Calculated properties

ωB97M-V//ωB97X-D3(BJ) predicts that the gas-phase dissociative ionization e⁻ + MoCp(CO)2(NO) → MoCp(CO)2⁺ + NO + 2 e⁻ (remark: not checked against measurements; far from the other functionals; a ground state's spin is unsure) has a thermodynamic threshold energy at 0 K of 9.87 eV. ωB97M-V//ωB97X-D3(BJ) gives the formation of the SiH3CHCH2SiH3⁺/H⁻ ion pair in electron collisions with free (CH2SiH3)2 molecules (parent molecule: 1,4-disilabutane) (remark: not checked against measurements) a thermodynamic threshold energy at 0 K of 10.16 eV.